Simulation summary

Q: What does DD-PBE0 on HSE06 geometries give for La on Zr's site next to N on O's site in monoclinic ZrO2 (P21/c) (charge +1, spin 1/2, on the O site with 3 Zr at a mean 2.09 Å, about C1 symmetry, nucleus: Zr with 7 O at 2.04 to 2.31 Å, 3.15 Å from the atom with the most spin) (remark: the isotropic part lacks core polarization)?
A: The b(⁹¹Zr) (axial hf coupling, A∥ = a + 2b) is -2.84 MHz.

Task: estimate the PBEsol on HSE06 geometries result for a nearest-neighbor N_{O}–W_{Hf} pair in HfZrO4 (Pc) (polar orthorhombic phase, Hf and Zr in alternate (001) planes, charge -1, spin 1, on the O site with 2 Hf and 2 Zr at a mean 2.19 Å, about C1 symmetry, nucleus: Zr with 6 O at 2.11 to 2.33 Å and 1 N at 2.18 Å, 3.35 Å from the atom with the most spin) (remark: hardly checked against measurements for such a metal; the isotropic part lacks core polarization).
Answer: b(⁹¹Zr) (axial hf coupling, A∥ = a + 2b) -0.79 MHz